Simulation summary

| compound | space group | theory | result |
|---|---|---|---|
| Ba3Al2Sn3 | Cmcm | r2SCAN | N(E_F) including spin-orbit coupling 0.26 per eV per atom |
| PbMn7O12 | Im-3 | r2SCAN+U | N(E_F) including spin-orbit coupling 0.13 per eV per atom |
| Y3Mg3IrCu2 | P-62m | r2SCAN | N(E_F) including spin-orbit coupling 0.85 per eV per atom; binding energy per atom relative to free atoms (SOC included) 3.85 eV per atom |
| LaIrC | P42/mmc | r2SCAN | N(E_F) including spin-orbit coupling 0.37 per eV per atom; binding energy per atom relative to free atoms (SOC included) 6.51 eV per atom |